First-principles data

film of trigonal TiSe2(0001) on tetragonal AlInAs2(100) [zincblende (110)] / r²SCAN+rVV10 / shortest interatomic distance across the interface 3.25 Å / dipole potential step across the interface 0.255 eV
defect chalcopyrite ZnIn2Se4(001) covered by orthorhombic ZnSb(100) / r²SCAN+rVV10 with HSE06 band edges / band offset VBM(ZnSb) − VBM(ZnIn2Se4) 1.14 eV / band offset CBM(ZnSb) − CBM(ZnIn2Se4) -0.0101 eV